Calculated properties

BK3P2 (space group C2/c, monoclinic), (110) surface plane, 18.5 Å film / DFT-HSE06 / surface energy: 0.2 J/m2
Ga3RhSn2Y3 (space group P-62m, hexagonal), (10-10) surface plane, 18.6 Å film / DFT-r2SCAN / surface energy: 0.9 J/m2
InPd2Zn (space group Fm-3m, cubic), (110) surface plane, 8.9 Å film / r2SCAN+D3(BJ) / surface energy: 1.4 J/m2
AlBi2Ga (space group R3m, rhombohedral), (11-20) surface plane, 6.7 Å film / N12 (remark: doubtful: it includes the strain energy of another functional's geometry) / surface energy: 0.3 J/m2
CrMo2N4W (space group P-6m2, hexagonal), (11-20) surface plane, 4.2 Å film / HSE03+SOC (remark: doubtful: it includes the strain energy of another functional's geometry) / surface energy: 2.5 J/m2
BiLaO2Te (space group I4mm, tetragonal), (100) surface plane, 8.1 Å film / DFT-HSE06 / surface energy: 0.7 J/m2
N5Ti2VZr2 (space group I4mm, tetragonal), (110) surface plane, 6.5 Å film / PET-OMat-S (machine-learned potential) / surface energy: 1.0 J/m2
IrNi (space group I4_1/amd, tetragonal), (001) surface plane, 7.5 Å film / DFT-PBEsol / surface energy: 3.3 J/m2
Co2Ni3Pt (space group Amm2, orthorhombic), (010) surface plane, 7.7 Å film / DFT-PBEsol / surface energy: 2.6 J/m2
PdNi2Zn3 (space group P4/mmm), (110) surface, 5.9 Å film / DFT-PBEsol / surface energy: 1.7 J/m2
SrAg2S2 (space group P-3m1), (0001) surface, 13.8 Å film / PET-MAD-S 1.6 (machine-learned potential) / surface energy: 0.4 J/m2
HfMg2N6Zr3 (space group C2/m, monoclinic), (010) surface plane, 14.3 Å film / DFT-PBEsol / surface energy: 2.5 J/m2